At the Stillinger-Weber (force field) level, a two-dimensional crystal of Mo4SeS3Te4 (remark: doubtful: the cell and its end members may not have kept one structure) shows a mixing energy relative to isostructural MoSTe and MoSeTe sheets of 0.362 meV/atom.
According to GGA-PBEsol, a sheet of Mo4Se3STe4 (remark: doubtful: the cell and its end members may not have kept one structure) has a mixing energy relative to isostructural MoSTe and MoSeTe sheets of -2.023 meV/atom.